Simulation summary

With HSE06@PBE, we obtain for the (110) surface of anatase-type ZrO2 (I41/amd) (7.0 Å film) an ionization energy of 7.06 eV.
With DFT-LDA, we obtain for the (110) surface of VNiSi (F-43m) (7.8 Å film) an ionization energy of 5.05 eV.
Calculations on a two-dimensional crystal of WSSe with GGA-PBE (remark: doubtful) yield an ionization energy of 5.03 eV.
With GGA-PBEsol, we obtain for a sheet of Janus PtSSe (P3m1) (1 layer) (remark: doubtful) an ionization energy of 6.33 eV.